Relaxed structures from a DFT study of an extra C atom in amorphous W36Si14N50

They can include metastable forms, forms that only their symmetry keeps from distorting, and reference structures, such as a clean host or a free molecule. Many lattices were held, and may come from another functional. Learned potentials proposed many of the starting structures, and made any amorphous part.

A cell of the glass with one added C atom (1 C, 56 N, 16 Si and 40 W atoms), relaxed in r2SCAN:
113
Lattice="11.1894 -0.1952 -0.0939 -0.1987 10.7981 0.0193 -0.0931 0.0174 11.0922" pbc="T T T"
W 8.994 2.686 0.041
N 5.162 2.033 0.057
N 2.638 7.912 0.054
Si 2.655 9.643 0.411
W 10.593 5.141 0.662
W 8.903 7.488 0.656
N 6.395 4.633 0.856
W 1.549 3.763 0.99
N 4.255 10.071 0.97
N 3.134 5.115 1.075
N 9.667 9.208 1.194
Si 6.019 3.016 1.262
N 10.737 3.12 1.308
Si 4.332 6.373 1.407
N 1.353 9.964 1.419
Si 8.677 10.604 1.397
N 7.5 2.192 1.621
N 10.655 6.809 1.842
W 1.772 6.569 1.938
N 7.461 6.974 2.005
W 0.104 8.903 2.179
N 7.205 10.035 2.209
W 5.315 10.182 2.541
W 9.176 2.919 2.603
N 9.438 0.767 2.737
N 5.31 3.571 2.795
N 1.934 3.125 2.914
W 6.442 5.465 2.861
W 9.099 6.087 3.007
W 3.52 4.498 3.064
W 0.246 4.406 3.234
N 5.354 0.995 3.347
N 8.081 4.34 3.311
W 7.481 1.004 3.548
N 2.086 7.635 3.721
W 7.143 8.376 3.879
W 4.049 6.857 3.979
N 4.991 8.975 3.97
N -0.029 9.357 4.068
N 6.018 6.729 4.333
N 10.735 5.707 4.378
N 10.154 3.054 4.536
W 9.342 10.297 4.547
W 5.403 2.629 4.614
Si 1.439 8.811 4.809
W 2.196 3.315 4.934
W 1.632 5.918 4.95
N 7.292 10.126 4.882
W 9.866 7.475 5.014
Si 10.701 1.495 5.149
N 2.677 9.925 5.208
N 1.196 1.523 5.308
W 8.138 3.116 5.265
N 6.522 4.217 5.284
N 3.756 1.82 5.37
W 7.516 6.096 5.516
Si 4.315 9.38 5.534
Si 2.592 0.657 5.806
Si 3.836 4.96 5.759
N 0.992 7.788 6.131
N 4.162 7.761 6.105
W 10.096 4.814 6.17
N 9.872 9.251 6.202
W 7.071 0.807 6.297
N 0.862 4.282 6.29
W 7.899 8.75 6.485
N 5.08 10.349 6.693
N 8.558 1.993 6.911
Si 5.492 6.967 6.988
W 9.858 0.27 7.216
W 3.82 2.751 7.228
W 5.839 4.399 7.204
N 8.074 5.064 7.308
N 5.836 2.136 7.361
W 0.955 2.372 7.354
N 2.524 0.91 7.524
N 10.751 6.207 7.577
W 2.59 7.427 7.566
W 10.696 8.228 7.676
C 7.823 10.475 7.944
N 6.266 8.228 8.009
N 8.817 7.747 8.174
W 0.703 4.912 8.345
Si 5.166 9.633 8.252
W 9.527 2.875 8.446
W 3.627 5.276 8.351
N 2.361 3.602 8.491
N 3.84 8.646 8.746
W 1.17 10.444 8.722
W 9.231 5.69 8.765
N 1.215 8.38 8.815
N 10.405 10.011 8.866
Si 7.491 7.883 9.232
W 5.844 2.634 9.277
N 7.665 2.588 9.367
N 5.476 4.629 9.357
N 5.856 -0.026 9.555
W 2.31 1.874 9.588
W 10.688 1.086 9.789
Si 7.48 10.496 9.774
Si 3.769 7.397 9.943
N 9.3 4.274 10.148
N 7.62 6.391 10.086
N 3.011 0.015 10.164
W 0.96 6.895 10.284
N 0.82 4.898 10.401
N 10.229 6.884 10.386
N 7.596 8.943 10.512
Si 6.167 5.621 10.596
Si 4.65 0.415 10.732
N 8.768 0.598 10.865
N 1.036 2.247 10.922
N 5.025 6.889 11.024

A cell of the glass after its guest was taken out (56 N, 16 Si and 40 W atoms), relaxed in r2SCAN:
112
Lattice="11.1894 -0.1952 -0.0939 -0.1987 10.7981 0.0193 -0.0931 0.0174 11.0922" pbc="T T T"
N 5.194 2.01 0.042
N 2.654 7.912 0.024
W 8.995 2.702 0.078
Si 2.701 9.639 0.385
W 10.583 5.14 0.67
W 8.938 7.489 0.652
N 6.389 4.623 0.845
N 4.336 10.026 0.894
W 1.552 3.772 1.018
N 3.116 5.14 1.062
N 9.705 9.201 1.229
Si 6.023 3.008 1.265
N 10.732 3.125 1.323
Si 4.317 6.394 1.397
N 1.419 9.952 1.431
Si 8.722 10.596 1.448
N 7.508 2.205 1.645
N 10.662 6.803 1.864
W 1.753 6.565 1.95
N 7.484 6.953 1.982
W 0.161 8.895 2.185
N 7.221 10.034 2.206
W 5.323 10.177 2.507
W 9.18 2.911 2.642
N 9.446 0.766 2.793
N 5.302 3.563 2.8
W 6.452 5.464 2.849
N 1.93 3.097 2.925
W 3.509 4.481 3.039
W 9.099 6.083 3.034
W 0.241 4.398 3.245
N 5.327 0.987 3.32
N 8.083 4.328 3.363
W 7.46 0.976 3.562
N 2.068 7.651 3.717
W 7.139 8.366 3.841
N 4.974 8.972 3.934
W 4.033 6.862 3.957
N -0.039 9.365 4.08
N 6.002 6.72 4.307
N 10.732 5.692 4.397
W 5.414 2.593 4.615
N 10.128 3.043 4.591
W 9.321 10.289 4.576
Si 1.434 8.823 4.817
W 2.193 3.309 4.932
W 1.639 5.918 4.944
N 7.278 10.089 4.886
W 9.919 7.496 5.024
Si 10.661 1.479 5.244
N 6.477 4.232 5.237
N 2.677 9.935 5.22
N 1.166 1.526 5.331
W 8.126 3.164 5.311
N 3.74 1.825 5.388
W 7.492 6.095 5.486
Si 4.322 9.388 5.505
Si 2.568 0.665 5.821
Si 3.824 4.979 5.752
N 0.966 7.789 6.125
N 4.169 7.779 6.089
W 7.003 0.834 6.224
W 10.088 4.781 6.163
N 9.841 9.299 6.238
N 0.864 4.283 6.299
W 7.891 8.651 6.389
N 5.112 10.364 6.664
N 8.492 1.931 6.968
Si 5.473 6.974 6.997
W 3.794 2.779 7.233
W 5.829 4.398 7.178
W 9.742 0.293 7.33
N 5.836 2.188 7.346
N 8.054 5.007 7.277
W 0.92 2.368 7.371
N 2.478 0.905 7.539
W 2.6 7.449 7.545
N 10.735 6.189 7.588
W 10.666 8.218 7.672
N 6.295 8.278 7.979
N 8.772 7.722 8.115
Si 5.173 9.647 8.236
W 3.589 5.323 8.341
W 0.694 4.899 8.365
W 9.485 2.875 8.478
N 2.345 3.579 8.502
W 9.202 5.673 8.746
N 3.85 8.671 8.734
W 1.151 10.423 8.734
N 1.198 8.373 8.807
N 10.386 9.996 8.89
Si 7.492 7.895 9.218
W 5.826 2.649 9.27
N 5.468 4.63 9.34
N 7.64 2.583 9.423
N 5.957 -0.006 9.465
W 2.299 1.859 9.602
Si 7.7 10.582 9.715
W 10.704 1.098 9.816
Si 3.784 7.394 9.918
N 3.053 0.022 10.146
N 7.608 6.409 10.08
N 9.285 4.285 10.159
W 0.969 6.886 10.281
N 0.789 4.879 10.409
N 10.241 6.89 10.382
N 7.701 9.004 10.435
Si 6.16 5.62 10.587
Si 4.727 0.391 10.668
N 8.844 0.632 10.961
N 1.054 2.234 10.958
N 5.033 6.894 11.018

A cell of the glass with one added C atom (1 C, 56 N, 16 Si and 40 W atoms), relaxed in r2SCAN:
113
Lattice="11.1894 -0.1952 -0.0939 -0.1987 10.7981 0.0193 -0.0931 0.0174 11.0922" pbc="T T T"
N 5.051 2.058 0.029
W 8.949 2.747 -0.02
N 2.583 7.934 0.085
Si 2.605 9.659 0.453
W 10.579 5.124 0.623
W 8.928 7.5 0.659
N 6.389 4.609 0.82
W 1.547 3.861 0.947
N 4.239 10.069 0.921
N 3.135 5.153 1.061
Si 5.979 2.996 1.209
N 10.734 3.095 1.25
N 9.693 9.202 1.269
Si 4.352 6.391 1.399
Si 8.72 10.618 1.407
N 7.479 2.168 1.526
N 1.371 9.98 1.543
N 10.67 6.797 1.837
W 1.745 6.593 1.935
N 7.457 6.955 1.925
N 7.2 9.986 2.126
W 0.125 8.885 2.255
W 9.159 2.873 2.525
W 5.303 10.133 2.499
N 9.426 0.759 2.763
N 1.922 3.192 2.843
N 5.285 3.546 2.757
W 6.452 5.48 2.799
W 9.096 5.999 2.941
W 3.543 4.526 3.037
W 0.214 4.432 3.218
N 5.329 0.959 3.286
N 8.036 4.27 3.269
W 7.452 0.916 3.524
N 2.068 7.641 3.702
W 7.216 8.314 3.715
N 4.933 8.942 3.931
W 4.066 6.868 3.966
N -0.066 9.27 4.156
N 10.697 5.735 4.378
N 6.041 6.69 4.358
N 10.122 3.013 4.489
W 5.343 2.59 4.553
W 9.358 10.24 4.612
Si 1.444 8.78 4.839
W 2.206 3.311 4.857
W 1.639 5.913 4.886
W 9.554 7.463 4.909
C 7.25 10.04 4.86
Si 10.69 1.464 5.107
W 8.064 2.947 5.114
N 2.662 9.926 5.191
N 1.18 1.555 5.253
N 3.714 1.796 5.317
N 6.516 4.084 5.312
W 7.463 5.999 5.549
Si 4.3 9.359 5.515
Si 3.836 4.959 5.741
Si 2.546 0.651 5.774
W 10.059 4.536 6.086
N 4.167 7.746 6.136
N 0.9 4.292 6.224
N 1.243 7.757 6.198
W 7.066 0.691 6.305
N 9.75 9.117 6.325
W 7.787 8.834 6.544
N 5.046 10.336 6.671
N 8.579 1.959 6.819
Si 5.553 7.004 6.99
N 10.605 6.112 7.057
W 9.864 0.301 7.153
W 3.771 2.759 7.164
W 5.842 4.359 7.229
N 5.77 2.114 7.276
W 0.897 2.456 7.295
N 8.167 4.945 7.32
N 2.432 0.913 7.486
W 2.599 7.449 7.647
W 10.811 7.924 7.583
N 7.825 10.495 8.018
N 6.239 8.287 8.074
W 0.727 5.107 8.218
N 8.83 7.759 8.153
W 3.674 5.189 8.34
Si 5.099 9.727 8.281
W 9.486 2.971 8.356
N 2.317 3.668 8.457
W 9.385 5.832 8.716
N 1.134 8.533 8.848
N 3.816 8.665 8.777
W 1.009 10.596 8.75
N 10.186 10.202 9.032
W 5.851 2.457 9.217
Si 7.49 7.858 9.229
N 7.655 2.555 9.335
N 5.45 4.563 9.35
N 5.564 0.213 9.375
W 2.378 1.902 9.481
Si 8.512 10.282 9.631
W 10.808 1.303 9.771
Si 3.715 7.443 9.982
N 9.354 4.327 10.082
N 7.587 6.386 10.069
N 2.847 0.014 10.196
W 0.899 6.973 10.236
N 0.885 5.006 10.296
N 10.165 6.881 10.429
N 7.835 8.959 10.451
Si 6.15 5.584 10.552
Si 4.55 0.436 10.694
N 9.022 0.655 10.907
N 1.15 2.375 10.866
N 4.997 6.872 10.982

A cell of the glass after its guest was taken out (56 N, 16 Si and 40 W atoms), relaxed in r2SCAN:
112
Lattice="11.1894 -0.1952 -0.0939 -0.1987 10.7981 0.0193 -0.0931 0.0174 11.0922" pbc="T T T"
N 9.21 0.656 -0.069
N 5.032 2.059 0.029
W 8.964 2.737 0.032
N 2.59 7.917 0.13
Si 2.63 9.64 0.475
W 10.571 5.094 0.656
W 8.95 7.506 0.695
N 6.03 4.761 0.834
N 4.281 10.042 0.896
W 1.537 3.833 0.999
N 3.134 5.089 1.048
Si 5.892 3.042 1.228
Si 4.594 5.99 1.226
N 10.716 3.057 1.284
N 9.731 9.183 1.341
N 7.465 2.35 1.485
Si 8.783 10.611 1.487
N 1.401 9.966 1.579
W 1.74 6.558 1.934
N 10.702 6.761 1.874
N 7.486 6.929 1.988
N 7.234 10.029 2.168
W 0.178 8.848 2.295
W 5.322 10.146 2.483
W 9.141 2.893 2.586
N 9.405 0.794 2.836
N 5.283 3.563 2.808
N 1.922 3.165 2.9
W 6.464 5.479 2.913
W 9.116 6.04 3.004
W 3.503 4.573 3.096
N 5.313 0.966 3.284
W 0.215 4.387 3.262
N 8.067 4.309 3.369
W 7.418 0.937 3.576
N 2.025 7.642 3.704
W 7.142 8.349 3.779
N 4.961 8.96 3.932
W 4.016 6.857 4.012
N -0.087 9.3 4.2
N 10.739 5.694 4.423
N 6.003 6.712 4.354
W 5.385 2.57 4.582
N 10.096 2.997 4.557
W 9.328 10.237 4.676
N 7.26 10.058 4.838
W 2.188 3.302 4.904
W 9.693 7.439 4.937
Si 1.436 8.794 4.858
W 1.632 5.916 4.957
Si 10.653 1.459 5.243
W 8.062 3.034 5.226
N 2.661 9.938 5.199
N 1.155 1.54 5.327
N 3.71 1.82 5.348
N 6.486 4.183 5.272
Si 4.297 9.37 5.502
W 7.476 6.032 5.551
Si 2.553 0.661 5.808
Si 3.833 4.969 5.768
W 10.045 4.565 6.114
W 6.988 0.765 6.229
N 1.215 7.773 6.216
N 4.165 7.776 6.153
N 0.877 4.264 6.271
W 7.845 8.735 6.449
N 9.761 9.172 6.381
N 5.076 10.352 6.645
N 8.489 1.899 6.934
Si 5.552 7.034 7.008
N 10.636 6.122 7.133
W 3.765 2.777 7.203
W 5.859 4.363 7.217
W 9.748 0.293 7.321
N 5.811 2.153 7.271
N 8.13 4.979 7.326
W 0.903 2.429 7.365
N 2.466 0.914 7.527
W 10.81 7.954 7.629
W 2.595 7.465 7.66
N 8.813 7.747 8.116
N 6.286 8.355 8.061
W 0.698 5.056 8.269
W 3.663 5.224 8.32
Si 5.109 9.733 8.269
W 9.477 2.941 8.421
N 2.324 3.678 8.511
W 9.381 5.822 8.737
N 3.83 8.682 8.783
W 1.069 10.583 8.804
N 1.154 8.51 8.884
N 10.294 10.145 9.126
W 5.841 2.486 9.215
Si 7.527 7.919 9.229
N 5.473 4.58 9.324
N 5.612 0.209 9.356
N 7.639 2.555 9.408
W 2.453 1.913 9.511
Si 8.612 10.371 9.673
W 10.889 1.294 9.822
Si 3.699 7.471 10.002
N 9.336 4.313 10.107
N 7.617 6.429 10.085
N 2.875 -0.01 10.207
W 0.9 6.945 10.268
N 0.85 4.969 10.353
N 7.901 9.011 10.444
Si 6.16 5.651 10.462
N 10.175 6.875 10.461
Si 4.58 0.416 10.674
N 1.211 2.331 10.932
N 5.02 6.912 10.93

A cell of the glass after its guest was taken out (56 N, 16 Si and 40 W atoms), relaxed in r2SCAN:
112
Lattice="11.1894 -0.1952 -0.0939 -0.1987 10.7981 0.0193 -0.0931 0.0174 11.0922" pbc="T T T"
N 5.066 2.038 0.048
W 8.94 2.752 0.044
N 2.591 7.929 0.085
Si 2.635 9.646 0.473
W 10.576 5.119 0.645
W 8.948 7.518 0.669
N 6.382 4.613 0.828
N 4.287 10.032 0.9
W 1.557 3.863 0.996
N 3.138 5.149 1.075
Si 5.973 3.001 1.237
N 10.732 3.102 1.287
N 9.74 9.204 1.301
Si 4.329 6.405 1.413
Si 8.784 10.623 1.476
N 7.478 2.189 1.594
N 1.414 9.967 1.583
N 10.664 6.789 1.854
N 7.481 6.947 1.937
W 1.753 6.585 1.955
N 7.244 9.997 2.169
W 0.165 8.866 2.286
W 5.33 10.129 2.487
W 9.165 2.892 2.597
N 9.44 0.775 2.835
N 5.29 3.556 2.793
W 6.461 5.489 2.799
N 1.919 3.167 2.893
W 9.099 6.032 2.977
W 3.529 4.509 3.053
N 5.321 0.945 3.291
N 8.04 4.306 3.332
W 0.221 4.422 3.254
W 7.448 0.929 3.544
N 2.031 7.645 3.721
W 7.198 8.32 3.731
N 4.954 8.947 3.934
W 4.041 6.865 3.985
N -0.101 9.287 4.202
N 6.024 6.682 4.333
N 10.729 5.714 4.426
W 5.384 2.552 4.573
N 10.105 3.007 4.55
W 9.33 10.25 4.684
N 7.263 10.037 4.837
W 2.199 3.3 4.898
W 1.653 5.915 4.944
W 9.62 7.462 4.896
Si 1.424 8.789 4.867
Si 10.657 1.473 5.246
W 8.069 3.002 5.223
N 2.651 9.933 5.206
N 1.154 1.54 5.321
N 3.711 1.81 5.349
N 6.491 4.134 5.304
W 7.452 5.997 5.543
Si 4.292 9.365 5.5
Si 3.848 4.954 5.743
Si 2.547 0.658 5.809
W 10.066 4.539 6.121
N 4.169 7.765 6.141
W 6.983 0.744 6.241
N 1.22 7.756 6.217
N 0.89 4.266 6.265
N 9.754 9.179 6.399
W 7.838 8.75 6.463
N 5.06 10.351 6.644
N 8.482 1.893 6.939
Si 5.556 7.026 7.001
N 10.618 6.106 7.125
W 3.767 2.767 7.207
W 5.847 4.352 7.241
W 9.755 0.298 7.319
N 5.809 2.146 7.282
N 8.109 4.974 7.342
W 0.903 2.433 7.36
N 2.453 0.907 7.525
W 10.802 7.934 7.609
W 2.598 7.464 7.652
N 8.807 7.754 8.122
N 6.278 8.352 8.053
W 0.703 5.066 8.269
W 3.661 5.225 8.337
Si 5.102 9.73 8.266
W 9.454 2.946 8.424
N 2.325 3.671 8.499
W 9.359 5.819 8.736
N 3.83 8.673 8.778
W 1.056 10.583 8.81
N 1.143 8.509 8.866
N 10.292 10.183 9.14
W 5.829 2.493 9.232
Si 7.509 7.915 9.23
N 5.612 0.201 9.354
N 7.629 2.564 9.415
N 5.433 4.59 9.363
W 2.433 1.905 9.515
Si 8.602 10.382 9.667
W 10.859 1.331 9.835
Si 3.728 7.441 9.983
N 9.323 4.325 10.11
N 7.577 6.441 10.09
N 2.88 -0.005 10.211
N 0.845 4.97 10.343
W 0.908 6.953 10.266
N 10.175 6.887 10.434
N 7.89 9.023 10.431
Si 6.147 5.61 10.566
Si 4.593 0.412 10.681
N 1.211 2.359 10.926
N 9.1 0.693 11.014
N 4.997 6.888 11.008

A cell of the glass after its guest was taken out (56 N, 16 Si and 40 W atoms), relaxed in r2SCAN:
112
Lattice="11.1894 -0.1952 -0.0939 -0.1987 10.7981 0.0193 -0.0931 0.0174 11.0922" pbc="T T T"
N 9.23 0.607 -0.071
N 5.061 2.049 0.023
W 8.986 2.683 0.066
N 2.621 7.894 0.076
Si 2.653 9.611 0.439
W 10.569 5.082 0.678
W 8.949 7.458 0.69
N 6.041 4.759 0.842
N 4.292 10.043 0.889
N 3.148 5.077 1.042
W 1.558 3.796 1.057
Si 5.903 3.04 1.232
Si 4.586 6.016 1.237
N 10.721 3.052 1.29
N 9.715 9.145 1.331
N 7.471 2.331 1.512
N 1.405 9.939 1.517
Si 8.787 10.588 1.488
W 1.766 6.541 1.929
N 10.679 6.743 1.881
N 7.481 6.932 2.018
N 7.23 10.073 2.172
W 0.188 8.832 2.253
W 5.328 10.186 2.476
W 9.152 2.916 2.608
N 9.425 0.799 2.823
N 5.285 3.562 2.809
N 1.918 3.114 2.946
W 6.447 5.471 2.943
W 3.486 4.551 3.098
W 9.105 6.064 3.062
N 5.315 0.996 3.286
W 0.227 4.378 3.267
N 8.082 4.324 3.384
W 7.426 0.991 3.567
N 2.027 7.642 3.706
W 7.136 8.361 3.848
N 4.972 8.977 3.896
W 4.007 6.856 3.988
N -0.062 9.365 4.131
N 10.729 5.702 4.419
N 5.98 6.742 4.353
W 5.41 2.603 4.604
N 10.118 3.044 4.576
W 9.318 10.298 4.602
Si 1.429 8.819 4.834
N 7.275 10.1 4.834
W 2.175 3.308 4.941
W 1.607 5.914 4.961
W 9.889 7.52 5.014
Si 10.661 1.496 5.245
N 6.475 4.26 5.224
N 2.671 9.939 5.196
N 1.163 1.526 5.336
W 8.112 3.176 5.292
N 3.725 1.831 5.361
W 7.476 6.109 5.53
Si 4.318 9.388 5.471
Si 2.57 0.662 5.815
Si 3.822 4.99 5.756
N 4.151 7.799 6.106
W 7.021 0.826 6.188
W 10.078 4.78 6.17
N 1.002 7.8 6.163
N 0.854 4.267 6.307
N 9.806 9.298 6.275
W 7.858 8.697 6.394
N 5.119 10.372 6.601
N 8.514 1.938 6.947
Si 5.478 7.028 7.024
W 3.783 2.787 7.199
W 5.845 4.37 7.187
W 9.74 0.313 7.323
N 5.832 2.174 7.258
N 8.054 4.992 7.298
W 0.924 2.371 7.38
N 2.472 0.88 7.541
N 10.757 6.171 7.566
W 2.588 7.486 7.599
W 10.661 8.153 7.649
N 6.267 8.362 8.025
N 8.749 7.716 8.09
Si 5.109 9.753 8.229
W 3.631 5.303 8.296
W 0.678 4.88 8.364
W 9.529 2.889 8.477
N 2.383 3.65 8.528
W 9.217 5.684 8.745
N 3.814 8.703 8.73
W 1.082 10.475 8.778
N 1.141 8.395 8.851
N 10.255 9.991 9.028
W 5.864 2.478 9.209
Si 7.485 7.917 9.217
N 5.614 0.213 9.333
N 5.466 4.547 9.309
N 7.654 2.525 9.422
W 2.419 1.875 9.526
Si 8.585 10.351 9.661
W 10.926 1.184 9.818
Si 3.734 7.45 9.933
N 7.6 6.409 10.063
N 2.893 -0.034 10.184
N 9.274 4.279 10.16
W 0.933 6.892 10.292
N 0.8 4.902 10.421
N 10.216 6.865 10.412
N 7.877 8.991 10.438
Si 6.137 5.625 10.455
Si 4.59 0.414 10.659
N 5.031 6.91 10.918
N 1.203 2.279 10.966

A cell of the glass after its guest was taken out (56 N, 16 Si and 40 W atoms), relaxed in r2SCAN:
112
Lattice="11.1894 -0.1952 -0.0939 -0.1987 10.7981 0.0193 -0.0931 0.0174 11.0922" pbc="T T T"
W 8.982 2.735 -0.059
N 4.993 2.099 -0.021
N 2.573 7.92 0.134
Si 2.548 9.653 0.447
W 10.62 5.093 0.604
W 8.92 7.441 0.652
N 6.009 4.778 0.812
W 1.542 3.813 0.946
N 4.167 10.111 0.933
N 3.142 5.108 1.026
N 10.694 3.028 1.233
Si 5.868 3.064 1.166
Si 4.621 5.986 1.189
N 7.48 2.455 1.315
N 9.559 9.151 1.341
N 1.243 9.916 1.475
Si 8.667 10.609 1.479
N 10.718 6.764 1.847
N 7.539 6.817 1.887
W 1.781 6.532 1.966
W 0.015 8.882 2.304
N 7.135 10.083 2.303
W 9.103 2.853 2.519
W 5.224 10.217 2.522
N 9.344 0.774 2.833
N 1.936 3.187 2.826
N 5.281 3.586 2.758
W 6.473 5.487 2.925
W 9.122 5.974 2.939
W 3.52 4.646 3.082
N 5.275 1.064 3.241
W 0.195 4.365 3.202
N 8.074 4.278 3.322
W 7.335 0.946 3.663
N 2.145 7.635 3.714
W 4.112 6.887 4.014
N 4.952 9.076 3.993
W 7.14 8.756 4.231
N 0.056 9.329 4.177
N 10.701 5.678 4.343
N 6.128 6.88 4.283
W 5.326 2.657 4.544
N 10.071 2.945 4.492
W 9.377 10.063 4.509
W 2.194 3.313 4.837
Si 1.518 8.778 4.847
W 1.613 5.91 4.852
W 9.646 7.365 5.007
Si 10.643 1.4 5.125
N 1.149 1.543 5.236
W 8.028 3.017 5.177
N 6.504 4.24 5.211
N 2.692 9.946 5.231
N 3.703 1.825 5.299
W 7.511 6.095 5.53
Si 4.316 9.398 5.574
Si 2.535 0.675 5.766
Si 3.821 4.992 5.757
W 10.087 4.494 6.082
W 7.107 0.573 6.199
N 0.897 4.262 6.199
N 1.267 7.766 6.204
N 4.18 7.773 6.15
N 9.799 9.062 6.281
W 7.835 8.852 6.651
N 5.079 10.366 6.715
N 8.557 1.878 6.777
N 10.572 6.136 6.991
Si 5.537 7.008 7.011
W 3.78 2.769 7.141
W 9.814 0.234 7.152
N 5.847 2.14 7.151
W 5.903 4.329 7.175
W 0.888 2.448 7.286
N 8.157 4.934 7.302
N 2.435 0.923 7.482
W 10.867 7.911 7.614
W 2.627 7.434 7.652
N 6.245 8.266 8.111
N 7.824 10.461 8.09
W 0.726 5.108 8.181
N 8.874 7.741 8.209
W 9.494 2.912 8.312
W 3.69 5.175 8.295
Si 5.123 9.731 8.312
N 2.301 3.667 8.427
W 9.4 5.821 8.686
W 1.022 10.585 8.739
N 3.821 8.679 8.778
N 1.164 8.533 8.881
N 10.183 10.162 9.042
W 5.87 2.432 9.139
Si 7.508 7.847 9.249
N 7.675 2.517 9.293
N 5.507 4.546 9.274
N 5.56 0.225 9.394
W 2.4 1.916 9.462
W 10.855 1.255 9.738
Si 8.522 10.25 9.689
N 9.394 4.3 10.036
Si 3.682 7.486 10.004
N 7.639 6.348 10.058
N 2.819 -0.003 10.173
W 0.922 6.93 10.22
N 0.896 4.97 10.273
Si 6.157 5.619 10.423
N 10.211 6.858 10.43
N 7.815 8.926 10.494
Si 4.506 0.453 10.686
N 1.169 2.314 10.883
N 5.024 6.902 10.878
N 9.024 0.62 10.962

A cell of the glass with one added C atom (1 C, 56 N, 16 Si and 40 W atoms), relaxed in r2SCAN:
113
Lattice="11.1894 -0.1952 -0.0939 -0.1987 10.7981 0.0193 -0.0931 0.0174 11.0922" pbc="T T T"
N 5.111 2.027 0.08
W 8.991 2.692 0.05
N 2.644 7.911 0.07
Si 2.654 9.627 0.465
W 10.592 5.124 0.668
W 8.938 7.463 0.677
N 6.38 4.621 0.871
N 4.283 10.046 0.941
W 1.585 3.819 1.032
N 3.165 5.132 1.071
Si 6.001 2.995 1.267
N 10.749 3.097 1.286
N 9.705 9.17 1.26
Si 4.366 6.376 1.412
Si 8.746 10.596 1.435
N 1.397 9.947 1.528
N 7.508 2.185 1.613
N 10.654 6.776 1.875
W 1.795 6.578 1.951
N 7.489 6.96 2.014
W 0.144 8.864 2.24
N 7.244 10.034 2.202
W 5.351 10.171 2.509
W 9.186 2.913 2.598
N 9.469 0.765 2.781
N 5.32 3.551 2.826
N 1.946 3.112 2.927
W 6.457 5.461 2.87
W 3.532 4.487 3.057
W 9.104 6.069 3.059
W 0.27 4.41 3.24
N 5.371 0.97 3.336
N 8.091 4.318 3.34
W 7.494 0.984 3.562
N 2.086 7.621 3.746
W 7.173 8.353 3.886
N 5.009 8.957 3.932
W 4.055 6.849 3.987
N -0.023 9.321 4.125
N 6.022 6.716 4.345
N 10.751 5.707 4.414
N 10.183 3.046 4.511
W 5.463 2.582 4.643
W 9.358 10.279 4.575
Si 1.463 8.798 4.847
W 2.228 3.301 4.93
N 7.314 10.111 4.869
W 1.65 5.9 4.972
Si 10.73 1.496 5.134
W 9.892 7.48 5.06
N 2.702 9.923 5.202
N 1.223 1.517 5.293
W 8.172 3.151 5.274
N 6.528 4.212 5.296
N 3.777 1.815 5.376
W 7.507 6.101 5.542
Si 4.347 9.378 5.501
Si 3.868 4.957 5.733
Si 2.612 0.649 5.811
N 4.167 7.774 6.108
W 10.116 4.819 6.181
N 1.036 7.778 6.174
N 9.877 9.269 6.243
W 7.094 0.833 6.252
N 0.876 4.255 6.293
W 7.898 8.726 6.476
N 5.137 10.352 6.629
N 8.582 1.991 6.921
Si 5.47 6.987 7.036
W 9.887 0.337 7.193
W 3.821 2.76 7.221
W 5.847 4.372 7.235
N 5.857 2.134 7.331
W 0.956 2.365 7.346
N 8.075 5.061 7.33
N 2.494 0.878 7.532
N 10.749 6.202 7.619
W 2.613 7.467 7.602
W 10.667 8.24 7.714
N 6.249 8.286 8.031
N 7.858 10.449 7.993
N 8.777 7.73 8.172
Si 5.15 9.748 8.249
W 0.713 4.897 8.347
W 3.66 5.279 8.333
W 9.541 2.903 8.457
N 2.388 3.634 8.503
N 3.841 8.682 8.744
W 9.209 5.693 8.781
W 1.122 10.437 8.771
N 1.195 8.374 8.852
C 10.276 10.057 8.992
Si 7.45 7.873 9.245
W 5.877 2.471 9.261
N 5.593 0.211 9.374
N 7.681 2.547 9.382
N 5.448 4.55 9.371
W 2.389 1.86 9.538
Si 8.517 10.249 9.631
W 10.827 1.214 9.83
Si 3.78 7.427 9.945
N 7.585 6.382 10.089
N 2.896 -0.018 10.221
N 9.265 4.295 10.167
W 0.977 6.897 10.309
N 0.809 4.907 10.398
N 10.242 6.878 10.402
N 7.803 8.946 10.484
Si 6.143 5.57 10.58
Si 4.594 0.416 10.709
N 9.011 0.618 10.933
N 1.179 2.302 10.934
N 5.033 6.88 11.006
